Formula  Space group  Method  Mean Bader charge (Ag) [e]  Mean Bader charge (S) [e]  Mean Bader charge (O) [e]
cubic Ag2SO4  Fd-3m, cubic  DFT (r2SCAN)  0.75  4.04  -1.39